HSE06 run on GaN (gallium nitride), vacancy–tin complex (V_Ga–Sn_Ga), charge +1, spin 3/2, about Cs symmetry, nucleus: Ga with 4 N at 1.93 to 1.94 Å, 1.94 Å from the atom with the most spin, mean of 2 alike (remark: the ground state is unsure) finished: nuclear quadrupole coupling constant (NQCC) of gallium-69 = 9.85 MHz, asymmetry parameter of the electric-field-gradient (EFG) tensor = 0.19, ∫(ρ↑ − ρ↓) dV over the atom's Voronoi cell = -0.001 electrons, s-orbital spin population in the atom's PAW sphere = -0.006 electrons, Np↑ − Np↓ in the atom's PAW sphere = -0.010 electrons, d contribution to the site's PAW-sphere spin magnetisation = 0.010 electrons
one-shot HSE06 on r2SCAN+rVV10 orbitals and geometries run on vacuum-separated HfO2 (101) slab containing 6 cation planes and constructed from the tetragonal structure (space group P42/nmc), 3.6 × 3.6 × 5.2 Å indexing cell, 2 H2O per face, 2 Hf replaced by Gd and 1 missing O per 45 Å² cell, dopants in the middle layers (remark: not checked against measurements; the doped film is only metastable; sensitive to the arrangement of H; the k-mesh can miss a band edge; 4f levels left out) finished: IE at the face with the higher vacuum level in the undoped film = 7.72 eV, ionisation potential at the surface with the lower vacuum level before doping = 6.80 eV, χ at the face whose vacuum level was higher before doping = 2.55 eV, EA, face with the lower undoped vacuum level = 1.64 eV, theoretical VBM–CBM gap (counting any surface states) = 5.17 eV
r2SCAN run on amorphous oxide with a metal composition of In:Ga:Zn = 3:1:2, Ga atom (with a share of the trapped electrons; neighbours O at 1.86, 1.87 and 2.00 Å; nearest metal In at 2.68 Å; 2.76 Å from the defect) at interstitial H (charge -1; as a hydroxyl; nearest metals Zn at 2.6 Å, In at 2.8 Å, Ga at 2.8 Å, In at 2.8 Å and Zn at 2.9 Å) (remark: such values missed their lab check; a learned potential made the glass; it may ionize in a larger cell; metals trap two of the electrons, and in HSE06 such forms are almost never as stable as charge +1; the sign means little, as η is near 1) finished: ⁷¹Ga quadrupolar coupling constant C_Q = 20.2 MHz, EFG tensor asymmetry = 0.95
HSE06 on r2SCAN geometries run on amorphous oxide with a metal composition of In:Ga:Zn = 1:4:1, O atom (bonded to 1 In and 2 Ga; 2.83 Å from the defect) at an O vacancy holding one H (charge -1; as H on metal; the missing O was bonded to 1 In, 1 Ga and 2 Zn; nearest metals Zn at 1.9 Å, Zn at 2.0 Å, Ga at 2.2 Å, In at 2.2 Å and Ga at 3.4 Å) (remark: such values missed their lab check; a learned potential made the glass; metals trap two of the electrons, and in HSE06 such forms are almost never as stable as charge +1; includes a lasting rearrangement of the glass) finished: ¹⁷O C_Q = 5.74 MHz
HSE06 run on triclinic Ge4S3Se (space group P-1), tantalum on the germanium site (Ta_Ge), ordered alloy, Wyckoff position 2i, coordinated by 3 S at an average distance of 2.44 Å finished: emission linewidth at 300 K for electron capture by the +1 charge state = 0.26 eV
r2SCAN with a full core hole run on amorphous oxide with a metal composition of In:Ga:Zn = 3:2:1, O atom (neighbours In at 2.02 Å (which has 5 O), In at 2.06 Å (5 O), In at 2.10 Å (6 O)), defect-free, melt-quenched sample 7, broadened by 1 eV, energy scale aligned to the experimental peak of ZnO (remark: such values missed their lab check; a learned potential made the glass) finished: oxygen K-edge photoabsorption onset (defined by σ reaching 0.25 Mb) = 531.46 eV, centre of gravity of the oxygen K-edge X-ray absorption spectrum over 528–548 eV = 538.39 eV, location of the 1st of 3 maxima in the O K-edge absorption cross-section = 533.1 eV, O K-edge absorption peak energy (2nd of 3 peaks) = 536.0 eV, energy position of peak 3 of 3 in the O K-edge absorption spectrum = 544.2 eV
RPBE ΔSCF on r2SCAN+rVV10 geometries run on clean Ta(110), O atom (in C5MoO5; bonded to C, and to 3 Ta of the surface; one of 3 alike) of the adsorbed product of the step Mo(CO)6 → Mo(CO)5* + CO*, surface coverage 0.81 nm⁻² (remark: its lab check passed, but had no case like this; the product may have lower forms) finished: O 1s binding energy (referenced to the Fermi level, calibrated to one measured line) = 532.11 eV
DD-RSH-CAM run on zircon (ZrSiO4), manganese on the silicon site (Mn_Si) finished: nearest-neighbour Mn–O distance, charge state +3 = 1.62 Å, displacement of Mn from the lattice site in charge state +3 = 0.16 Å, nearest-neighbour Mn–O distance, charge state +1 = 1.65 Å, displacement of Mn from the lattice site in charge state +1 = 0.00 Å, nearest-neighbour Mn–O distance, charge state 0 = 1.73 Å, displacement of Mn from the lattice site in charge state 0 = 0.00 Å
PBEsol ΔSCF on HSE06 geometries run on SiO2/Si3N4 interface, Si atom (bonded to 4 O at 1.62 to 1.64 Å; 2.8 Å from the defect's centre; 3.7 Å into the amorphous SiO2 from the other interface) at an O vacancy (charge +2; 5.1 Å into the amorphous SiO2 from the interface) in a stack (remark: atoms' shifts narrowly missed their lab check; one small model of the interface; the frozen core made Si's shifts 12% too large in test molecules) finished: Si 2p binding energy shift with respect to the same atom without the defect = 1.13 eV, initial-state component of the Si 2p CLS vs. the same atom in the defect-free cell = 1.14 eV, screening part of the defect-induced Si 2p core-level shift (same atom, with vs. without the defect) = -0.01 eV
r2SCAN ΔSCF on r2SCAN+rVV10 geometries run on hydroxylated rutile SnO2(110), with 4.7 terminal OH and 4.7 bridging OH per nm², N atom (in C4H12N2Sn; bonded to 2 C and Sn; accepting an H bond from O) of the adsorbed product of the step O-H* + O-Sn(NMe2)3* → (O)2Sn(NMe2)2* + HNMe2 (earlier: Sn(NMe2)4 binds at O-H and loses NMe2 as HNMe2), coverage 0.78 per nm² (remark: its lab check passed, but had no case like this; the product may have lower forms) finished: N 1s core-level binding energy (CLBE, from the surface's pre-adsorption vacuum level, aligned to one measured peak) = 404.17 eV
r2SCAN-D4/SMD//B3LYP-D4 with no outer waters and a literature proton hydration energy run on aqueous equilibrium [Zn(C10H12N2O8)]²⁻ + H2O ⇌ [Zn(C10H12N2O8)(OH)]³⁻ + H⁺, ligand, in any protonation state: ethylenediaminetetraacetate (remark: the same calculation in ωB97M-V/SMD missed its lab check; the method's mean absolute error on like measurements is 4.0 log units) finished: −log₁₀ Ka (T = 25 °C) = 19.8
r2SCAN+rVV10 run on Ge(100)-(2×1), with one Br on each dimer atom, etch step (*Ge)2(*GeBr)GeBr + H2O(g) + H2O(g) → (*Ge)2(*GeBr)Ge(OH) + HBr(g) + H2O(g) (H2O replacing Br, with a second H2O as the proton's relay), 1.28 nm² cell (remark: the saddle may be that of another motion) finished: Ge-O distance at the transition state (a bond that the reaction forms) = 1.81 Å, O-H distance at the transition state (a bond that the reaction forms) = 1.01 Å, Br-H distance at the transition state (a bond that the reaction forms) = 1.82 Å, O-H bond length at the saddle point, shorter of two broken bonds = 1.12 Å, O···H distance in the TS, longer of the two bonds that break = 1.71 Å, scissile Ge–Br bond length in the transition structure = 3.71 Å
HSE06 (partly with r2SCAN force constants) + T-matrix and Boltzmann transport run on AlN (aluminum nitride), arsenic interstitial (As_i), neutral charge state, 1 unpaired electron, defect concentration 1 × 10²⁰ cm⁻³ (remark: the same calculation in r2SCAN missed its lab check; leaves out scattering by the defect's spin or reorientation) finished: mean phonon-defect scattering rate τ⁻¹ at a frequency of 2 THz = 3.8 ns⁻¹, mean phonon-defect scattering rate τ⁻¹ at a frequency of 3 THz = 140 ns⁻¹, mean phonon-defect scattering rate τ⁻¹ at a frequency of 4 THz = 300 ns⁻¹, mean phonon-defect scattering rate τ⁻¹ at a frequency of 6 THz = 160 ns⁻¹, mean phonon-defect scattering rate τ⁻¹ at a frequency of 8 THz = 180 ns⁻¹, mean phonon-defect scattering rate τ⁻¹ at a frequency of 12 THz = 190 ns⁻¹
HSE06 run on cubic MgSe8Zn7 (space group F-43m), niobium on the magnesium site (Nb_Mg), atomically ordered alloy (remark: less sure for a partly filled d or f shell; a charge may not be stable; the host's gap may be too narrow) finished: ε(+3/+2) − Ev = 0.04 eV, Ec − ε(+3/+2) = 2.46 eV
r2SCAN on HSE06 geometries run on α-quartz SiO2 (space group P3221), Ga on Si's site next to interstitial Li, charge -1, spin 1/2, about C1 symmetry (remark: this charge is never the stable one) finished: total spin population on the Ga atoms = 0.46 electrons, total spin population on the Li atoms = 0.01 electrons, total spin population on the O atoms = 0.49 electrons, total spin population on the Si atoms = 0.04 electrons
PBE0-D3(BJ) on r2SCAN+rVV10 geometries run on non-crystalline Ta2O5, reaction Ta-O + H2S → Ta-SH + H-O of one molecule with one Ta-O bond, one typical bond, r = 2.02 Å, θ(Ta–O–Ta) = 167°, nearest neighbors of attacked Ta: 6 O, of leaving O: 2 Ta (remark: not checked against measurements; a learned potential made the glass; other bonds change too; the search is unsure in glasses with a metal) finished: energy of the unreacted molecule adjacent to the bond vs. the isolated molecule and guest-free glass = 0.88 eV